Computed values

| Compound | Case | Method | ΔE_sub [eV] |
|---|---|---|---|
| β-Mn-type Mo3Al2C | iron atom occupying a molybdenum lattice site, 1 of 12 replaced | MACE-MPA-0 (machine-learned potential) | 0.18 |